4H-SiC, Be incorporated on the Si sublattice (Be_{Si}), 4H phase, -2 charge state, C_3v configuration | RPBE at r²SCAN's lattice | average distance between the defect Be atom and 4 neighboring C atoms 1.890 Å